| formula | symmetry | system | functional | remark | result |
|---|---|---|---|---|---|
| TiSi | Pnma | Pt migration by the vacancy mechanism, on Si's site, paired with a vacancy of Si, axes b < c < a | RPBE on r2SCAN geometries | not checked against measurements; an upper bound; activation energies built on it missed their lab check | energy barrier for migration parallel to [010] 2.93 eV; upper bound on the barrier to 3D long-range migration, E_m 2.94 eV; peak energy of the highest impurity–vacancy exchange step, measured from the most strongly bound impurity–vacancy pair 0.65 eV |
| cubic RuAl (ruthenium monoaluminide) | Pm-3m | freestanding (111) thin film (t = 1.12 nm), 13 atomic layers, Al-terminated on both sides, ordered O adlayer of 6.5 atoms/nm² on the top surface, T = 300 K, transport along [10-1] | PBEsol on rescaled r2SCAN geometries | not checked against measurements | ballistic conductance per unit width 11.1 G₀/nm; area-normalized ballistic conductance 0.770 ×10¹⁵ S/m²; per-area ballistic conductance ratio (G/A)/(G/A)_bulk 0.562; conductivity ratio σ/σ_bulk assuming equal, constant relaxation times 0.302; ballistic conductance relative to the clean film along the same crystal direction 1.07 |
| SiF3-NHCH3 cluster model of SiCN at the fourth transition state of its aqueous Si-N bond cleavage by HF2⁻ | - | 3 further explicit waters, etchant at 1 mol/L, associative path; at this point: Si-N breaks | ωB97M-V/SMD//B3LYP-D4 | - | Si–N(leaving group) Wiberg bond index 0.07; central Si atomic charge (IAO) 2.06 e; leaving N atom charge (IAO) -0.67 e |
| rock-salt titanium(III) nitride | - | - | PBEsol + Boltzmann transport | the same calculation in r2SCAN missed its lab check | phonon-limited electrical resistivity at 295 K 13.7 μΩ-cm; phonon-limited electrical resistivity at 373 K 18.7 μΩ-cm |
| Si(100)-(2×1), with one OH and one H on each dimer, and every OH on the same side of the row | - | C atom (in C10H10Ni; bonded to H and 2 C, and to Si of the surface; one of 2 alike) of reacted NiCp2 (inserted into a surface Si-Si bond), coverage 0.85 per nm² | HSE06 ΔSCF on r2SCAN+rVV10 geometries | not checked against measurements; the surface is metastable, as it has a lower form; other products may be lower | ΔBE(C 1s) vs. gas-phase CH4 (reference C bonded to 4 H) -2.09 eV |
| cubic SrF2 (strontium difluoride) | Fm-3m | cleavage along the (211) plane, fluorite phase, cleavage across a 1.18 Å interlayer gap, exposing strontium and fluorine on each face | r2SCAN+rVV10 on r2SCAN geometries | not checked against measurements | ideal work of separation W_sep to create two unrelaxed surfaces 2.63 J/m^2; maximum traction under rigid separation (estimated at the r2SCAN peak-traction opening) 12.9 GPa |
| InGaZnO4 | P2/m | Li on Zn's site next to Zn on Ga's site, Ga and Zn ordered in rows, charge -1, spin 1/2, about C1 symmetry, nucleus: O with 1 Li at 1.95 Å and 3 In at 2.12 to 2.14 Å, 2.81 Å from the atom with the most spin | PBEsol on HSE06 geometries | - | ¹⁷O isotropic hyperfine coupling constant -5.93 MHz; ¹⁷O dipolar hyperfine coupling T (A∥ = a_iso + 2T) -9.51 MHz; quadrupolar coupling constant χ of oxygen-17 2.53 MHz; atomic spin population (Voronoi partitioning) 0.059 electrons |
| hydroxylated (0001) surface of wurtzite ZnO with 5.6 bridging OH groups per nm² | - | Cl atom (in ClF2; bonded to 2 F, and to O of the surface) of reacted ClF3 (split into ClF2 (on O and Zn) and F (on Zn)), θ = 0.92 nm⁻² | PBEsol ΔSCF on r2SCAN+rVV10 geometries | its lab check passed, but had no case like this; the slab has an unscreened polarization field; the slab's own field lowers the top's lines by roughly 0.2 eV against the substrate's; other products may be lower; less sure, as electrons probably drifted into a level that the hole pulls down | BE(Cl 2p3/2) relative to E_vac of the surface prior to adsorption (single-line experimental calibration) 206.31 eV |